Calculated properties

La3Pt2Si2N3 in I4/mmm by r2SCAN -> real part of the dielectric function at 633 nm 5.2, imaginary part of the dielectric function at 633 nm 6.1
La5AuGa4Al15 in I4mm by r2SCAN -> shear modulus G 35.5 GPa, Young's modulus 92.5 GPa, ν 0.30, calculated density 5.05 g/cm^3, modulus of hydrostatic compression 78.5 GPa, universal anisotropy 0.31
ZrZn2Ga in P4/mmm by r2SCAN -> zirconium 4d density of states at the Fermi energy per eV per zirconium atom 0.79, zinc 3d density of states at the Fermi energy per eV per zinc atom 0.010, gallium 4s density of states at the Fermi energy per eV per gallium atom 0.004, gallium 4p density of states at the Fermi energy per eV per gallium atom 0.15
Rb2S5 in #19 by r2SCAN+rVV10 shifted to the HSE06 gap -> zero-frequency electronic refractive index 2.08, optical dielectric constant 4.32, real refractive index (589 nm) 2.20, static electronic birefringence 0.102, optical anisotropy Δn (589 nm) 0.128, V-number 8.8
RbKF3 in #74 by r2SCAN -> magnetic moment per atom 0.20 Bohr magnetons per atom
Cu2UO2(PO4)2 in C2/m by r2SCAN+U -> largest sphere-integrated spin magnetic moment 0.75 μ_B, energy difference E_non-AM − E_AM between the most stable non-altermagnetic and altermagnetic orders -6.0 meV per magnetic atom
CaMgGa in #59 by r2SCAN -> minimum Mg–Ga interatomic distance 2.85 Å, minimum Ca–Ga interatomic distance 3.17 Å
NiRh6Pd in #12 by r2SCAN -> magnetic moment per atom 0.35 Bohr magnetons per atom
Na3Np2VN6 in #12 by HSE06 -> calculated min. direct gap 1.45 eV
Ca2EuIrO6 in #148 by r2SCAN -> ρλ along the worst axis 75.5 ×10⁻¹⁶ Ω m², degree of transport spin polarisation 100 %
V2OF5 in #1 by r2SCAN+U -> compression modulus 28 GPa
ScHf2Co in #62 by r2SCAN -> free-carrier plasma energy without interband screening 1.78 eV, lowest principal unscreened plasma frequency 1.69 eV, energy of the lowest-lying plasmon 15.22 eV, total solar absorptance of an opaque surface 43 %, daylight transmission at 10 nm thickness 21 %, spectral width of the hyperbolic regime 0.00 eV